First-principles data

At the GFN1-xTB (tight binding) level, C7Sn [Cm] (remark: doubtful: it relaxed to a cell whose proportions differ from the given one's by over 8%) shows a density of states N(E) averaged over approximately EF ± 0.2 eV of 0.270 states/eV per atom, a G_Hill of 77.96 GPa, an E_Hill of 197.6 GPa, a Poisson's ratio (Hill) of 0.267, a longitudinal wave velocity of the polycrystalline aggregate of 7.272 km s⁻¹ and a transverse sound velocity vt of the polycrystalline aggregate of 4.099 km s⁻¹.